{"formula": "RuTe2", "sg": "Pa-3", "case": "+2% biaxial strain in the (001) plane", "xc": "DFT (PBE)", "lowest optical phonon at the zone centre (negative if imaginary) [cm⁻¹]": 94.96}